Simulation summary

We ran CCSD(T)//ωB97X-D3(BJ) on the gas-phase addition MoO2Cl2 + HCl → MoO(OH)Cl3 (remark: not checked against measurements; part of the path wasn't followed, so the barrier may be higher; its basis overbinds saddles with such heavy atoms, so the barrier is probably too low) and found that its activation enthalpy at 298 K (from separated reactants, singlet path) is 69.4 kJ/mol.

We ran CCSD(T)//PBE0-D3(BJ) on the gas-phase reaction Si(nPr)(OMe)3 + NH3 → Si(NH2)(OMe)3 + C3H8 (remark: not checked against measurements; the barrier from the reactants' complex may be much higher) and found that its activation enthalpy at 298 K (one step, from separated reactants) is 212.1 kJ/mol.

We ran r²SCAN-D4//PBE0-D3(BJ) on the gas-phase reaction OCHNCO → NHCO + CO (remark: the same calculation in ωB97M-V missed its lab check on main-group barriers) and found that its activation enthalpy at 298 K (one step) is 219.7 kJ/mol.

We ran CCSD(T)//ωB97X-D3(BJ) on the gas-phase abstraction reaction of ScCl3 with SiH3 to give ScCl2 and SiH3Cl (remark: the same calculation in ωB97M-V missed its lab check on activation energies; the saddle lies below the separated products; its basis overbinds saddles with such heavy atoms, so the barrier is probably too low) and found that its activation enthalpy at 298 K (from separated reactants, doublet path) is -8.0 kJ/mol.

When the gas-phase reaction NbI5 + NH3 → NbI4(NH2) + HI is calculated with ωB97M(2)//ωB97M-V (remark: not checked against measurements; the barrier from the reactants' complex may be much higher), the activation enthalpy at 298 K (one step, from separated reactants) is 44.9 kJ/mol.

When the gas-phase reaction Sn(nPr)Cl3 → SnHCl3 + propene is calculated with PBE0-D3(BJ) (remark: not checked against measurements), the activation enthalpy at 298 K (one step) is 281.4 kJ/mol and the activation entropy at 298 K and 1 bar (one step) is -11 J/(mol K).

When the gas-phase reaction PH2(OEt) → PH3 + MeCHO is calculated with PBE0-D3(BJ) (remark: not checked against measurements), the activation enthalpy at 298 K (one step) is 307.8 kJ/mol and the activation entropy at 298 K and 1 bar (one step) is 0 J/(mol K).

We ran ωB97M(2)//PBE0-D3(BJ) on the gas-phase reaction BiMe3 + H2O → BiMe2(OH) + CH4 (remark: not checked against measurements; the barrier from the reactants' complex may be much higher) and found that its activation enthalpy at 298 K (one step, from separated reactants) is 158.2 kJ/mol.

We ran ωB97M(2)//PBE0-D3(BJ) on the gas-phase reaction GeH3(OEt) → GeH4 + MeCHO (remark: not checked against measurements) and found that its activation enthalpy at 298 K (one step) is 272.4 kJ/mol.

We ran ωB97M-V//ωB97X-D3(BJ) (ωB97X-V for some structures) on the gas-phase silylation Ni(acac)2 + SiH4 → Ni(SiH3)(acac) + Hacac (Hacac: acetylacetone (enol), acac: acetylacetonate) (remark: not checked against measurements; the saddle lies below the separated products; a ground state's spin is unsure) and found that its activation enthalpy at 298 K (from separated reactants, triplet path) is 140.9 kJ/mol.

We ran PBE0-D3(BJ) on the gas-phase reaction SiMeCl3 + HF → SiMeFCl2 + HCl (remark: not checked against measurements; the barrier from the reactants' complex may be much higher) and found that its activation enthalpy at 298 K (one step, from separated reactants) is 112.2 kJ/mol and its activation entropy at 298 K and 1 bar (one step, from separated reactants) is -137 J/(mol K).

When RhH(CO)4 + SiH2Cl2 → RhCl(CO)4 + SiH3Cl (gas-phase ligand exchange) is calculated with r²SCAN-D4//ωB97X-D3(BJ) (remark: not checked against measurements; part of the path wasn't followed, so the barrier may be higher), the activation enthalpy at 298 K (from separated reactants, singlet path) is 158.3 kJ/mol.